Simulation summary

rev-vdW-DF2 gives SiH2I adsorbed on Si-terminated tetragonal MoSi2(112) precovered with 3.6 (Cp) per nm² (simulation cell of 1.65 nm² in the surface plane) (remark: the layer rearranges into a higher form than its reference, and a lower one may exist; the search may have missed a lower arrangement of the layer) a sum of net atomic Bader charges over the adsorbate of -0.09 e, a change in surface work function after adsorption of 0.07 eV and an ω_max of the adsorbate (harmonic) of 2194 cm-1.

rev-vdW-DF2 gives Mo(C6H6)2 on the (321) surface of molybdenum precovered with 10.8 oxygen atoms per nm² (simulation cell of 1.67 nm² in the surface plane) (remark: includes a transfer of charge that depends on the cell, and is probably overstated; an adsorbed state may be short-lived; it may split as it lands) a sum of net atomic Bader charges over the adsorbate of 0.54 e, a change in surface work function after adsorption of -1.60 eV and an ω_max of the adsorbate (harmonic) of 3110 cm-1.

r2SCAN+rVV10 predicts that CoCp2 adsorbed on Si(110), with one H on each top Si atom (intact molecule, surface coverage 0.80 nm^-2) has an adsorbate charge state from Bader charge analysis (net charge, electron gain negative) of 0.05 e, a change in vacuum level on adsorption of -0.28 eV and a magnitude of the net Hirshfeld spin moment on the adsorbate of 0.96 μ_B.

r2SCAN+rVV10 gives EtSH adsorbed on fluorinated wurtzite ZnO(0001), with 5.6 bridging F per nm² (intact molecule, surface coverage 0.92 nm^-2) (remark: the slab has an unscreened polarization field; a bond of the surface opens) an adsorbate charge state from Bader charge analysis (net charge, electron gain negative) of 0.16 e and a change in vacuum level on adsorption of -0.84 eV.

rev-vdW-DF2 gives Cu(hfac)(cod) adsorbed on Al-terminated θ-CuAl2(001) precovered with 21.9 Cu per nm² (1.83 nm² cell, cod: 1,5-cyclooctadiene, hfac: hexafluoroacetylacetonate) (remark: the surface itself rearranges; the layer rearranges into a lower form than its reference; an adsorbed state may be short-lived; it may split as it lands; the layer is metastable) a sum of net atomic Bader charges over the adsorbate of -0.49 e, a change in surface work function after adsorption of -0.56 eV and an ω_max of the adsorbate (harmonic) of 3065 cm-1.

rev-vdW-DF2 predicts that OH on the (211) surface of iridium precovered with 14.6 fluorine atoms per nm² (simulation cell of 1.09 nm² in the surface plane) (remark: the layer rearranges into a higher form than its reference, and a lower one may exist; the layer has a lower arrangement that the search missed) has a sum of net atomic Bader charges over the adsorbate of -0.25 e, a change in surface work function after adsorption of -0.21 eV and an ω_max of the adsorbate (harmonic) of 3096 cm-1.

r2SCAN+rVV10 predicts that InMe3 adsorbed on bare monoclinic ZrO2(001) (intact molecule, surface coverage 0.93 nm^-2) (remark: the surface is metastable, as it has a lower form) has an adsorbate charge state from Bader charge analysis (net charge, electron gain negative) of 0.05 e and a change in vacuum level on adsorption of -0.44 eV.

r2SCAN+rVV10 gives GeH4 adsorbed on hydroxylated monoclinic HfO2(001) with 7.6 × 10¹⁴ bridging OH per cm² (intact molecule, surface coverage 0.95 nm^-2) an adsorbate charge state from Bader charge analysis (net charge, electron gain negative) of 0.02 e and a change in vacuum level on adsorption of -0.13 eV.

rev-vdW-DF2 gives adsorbed CH2OH on Ru(10-15) (cyclopentadienyl precoverage 1.8 nm⁻²) (simulation cell of 1.69 nm² in the surface plane) a sum of net atomic Bader charges over the adsorbate of -0.29 e, a change in surface work function after adsorption of 0.04 eV and an ω_max of the adsorbate (harmonic) of 3362 cm-1.

rev-vdW-DF2 gives RhO(cod) adsorbed on Rh(100) (cod: 1,5-cyclooctadiene) a sum of net atomic Bader charges over the adsorbate of -0.34 e, a work function shift on adsorption at 1 adsorbate per 1.82 nm² of -0.77 eV and an ω_max of the adsorbate (harmonic) of 3025 cm-1.

rev-vdW-DF2 predicts that CH3 adsorbed on Si-terminated PtSi(011) (axes b < a < c) precovered with 15.8 Si per nm² (simulation cell of 1.58 nm² in the surface plane) (remark: the surface itself rearranges; the layer rearranges into a lower form than its reference; the search may have missed a lower arrangement of the layer) has a sum of net atomic Bader charges over the adsorbate of -0.63 e, a change in surface work function after adsorption of -0.09 eV and an ω_max of the adsorbate (harmonic) of 3026 cm-1.

rev-vdW-DF2 predicts that SiH2Cl adsorbed on Si-terminated Mo3Si(110) precovered with 3.0 CO per nm² (1.35 nm² cell) has a sum of net atomic Bader charges over the adsorbate of -0.32 e, a change in surface work function after adsorption of 0.18 eV and an ω_max of the adsorbate (harmonic) of 2103 cm-1.

r2SCAN+rVV10 predicts that W(NtBu)2(NMe2)2 adsorbed on fluorinated rutile TiO2(110), with 5.2 terminal F and 5.2 bridging F per nm² (intact molecule, surface coverage 0.65 nm^-2) (remark: the gap nearly closes, so it's sensitive to the cell and method; the surface is metastable, as it has a lower form) has an adsorbate charge state from Bader charge analysis (net charge, electron gain negative) of 1.48 e, a change in vacuum level on adsorption of -2.55 eV and a magnitude of the net Hirshfeld spin moment on the adsorbate of 1.60 μ_B.

r2SCAN+rVV10 predicts that W(CO)6/Ge(100)-(2×1) with OH and H on opposite ends of each dimer and every OH on the same side of the row (intact molecule, surface coverage 0.78 nm^-2) has an adsorbate charge state from Bader charge analysis (net charge, electron gain negative) of -0.05 e and a change in vacuum level on adsorption of 0.01 eV.

rev-vdW-DF2 predicts that an atomic H adsorbate on the Al termination of Al3Ta(110) after preadsorption of I to an areal density of 2.9 atoms/nm² (simulation cell of 1.4 nm² in the surface plane) has a sum of net atomic Bader charges over the adsorbate of -0.41 e, a change in surface work function after adsorption of 0.02 eV and an ω_max of the adsorbate (harmonic) of 1744 cm-1.

r2SCAN+rVV10 gives NiCp2 adsorbed on TiN(111), with a full layer of NH in the places of the next N (intact molecule, surface coverage 1.08 nm^-2) (remark: an idealized termination) an adsorbate charge state from Bader charge analysis (net charge, electron gain negative) of -0.01 e, a Φ(with adsorbate) − Φ(without adsorbate) of 0.01 eV and a magnitude of the net Hirshfeld spin moment on the adsorbate of 1.99 μ_B.

r2SCAN+rVV10 gives SiH2Cl2 on unpassivated TiC(100) (intact molecule, surface coverage 0.82 nm^-2) (remark: at best metastable, as a reacted form is lower in r2SCAN+rVV10) an adsorbate charge state from Bader charge analysis (net charge, electron gain negative) of -0.02 e and a Φ(with adsorbate) − Φ(without adsorbate) of 0.47 eV.

r2SCAN+rVV10 gives Hf(NMe2)4 adsorbed on GaN(10-10), with one NH2 on each top Ga and one H on each top N (coverage 1.01 per nm², intact) an adsorbate charge state from Bader charge analysis (net charge, electron gain negative) of -0.02 e and a change in vacuum level on adsorption of 0.63 eV.

rev-vdW-DF2 predicts that atomic Si adsorbed on Ni-terminated δ-Ni2Si(100) (axes b < a < c) precovered with 13.4 Si per nm² (simulation cell of 1.05 nm² in the surface plane) has a sum of net atomic Bader charges over the adsorbate of 0.18 e, a change in surface work function after adsorption of 0.02 eV and an ω_max of the adsorbate (harmonic) of 265 cm-1.

rev-vdW-DF2 gives atomic H on the (110) facet of NiAl terminated by both Al and Ni, precovered with 6.4 NH per square nanometre (simulation cell of 0.94 nm² in the surface plane) a sum of net atomic Bader charges over the adsorbate of -0.45 e, a change in surface work function after adsorption of -0.02 eV and an ω_max of the adsorbate (harmonic) of 1186 cm-1.

rev-vdW-DF2 predicts that Ni(acac)2 adsorbed on Ni/Si-terminated NiSi(111) precovered with 3.9 CH3 per nm² (1.54 nm² cell, acac: acetylacetonate) has a sum of net atomic Bader charges over the adsorbate of -1.71 e, a change in surface work function after adsorption of -0.84 eV and an ω_max of the adsorbate (harmonic) of 3113 cm-1.

r2SCAN+rVV10 predicts that OH adsorbed on GaAs(110), with one OH on each top Ga and one H on each top As (intact molecule, surface coverage 0.74 nm^-2) (remark: the surface is metastable, as it has a lower form; at best metastable, as a reacted form is lower in r2SCAN+rVV10; a bond of the surface opens) has an adsorbate charge state from Bader charge analysis (net charge, electron gain negative) of -0.57 e, a change in vacuum level on adsorption of 0.03 eV and a magnitude of the net Hirshfeld spin moment on the adsorbate of 0.21 μ_B.

rev-vdW-DF2 gives IrF6 on Si-terminated IrSi(011) (cell axes b < a < c) pre-covered with 10.2 H/nm² (simulation cell of 1.57 nm² in the surface plane) a sum of net atomic Bader charges over the adsorbate of -1.86 e, a change in surface work function after adsorption of 1.29 eV and an ω_max of the adsorbate (harmonic) of 633 cm-1.

rev-vdW-DF2 predicts that an atomic H adsorbate on the Si termination of TaSi2(10-12) after preadsorption of Cl to an areal density of 5.2 atoms/nm² (simulation cell of 1.53 nm² in the surface plane) has a sum of net atomic Bader charges over the adsorbate of -0.61 e, a change in surface work function after adsorption of 0.07 eV and an ω_max of the adsorbate (harmonic) of 1984 cm-1.